First-principles data

Task: estimate the DD-RSH-CAM result for Sr₂Ag₂AsPO₈ (Amm2) (under uniaxial strain of +1% in the [010] direction) (remark: doubtful: the differences between the cells may be largely numerical noise or rounding).
Answer: theoretical energy band gap 5.47 eV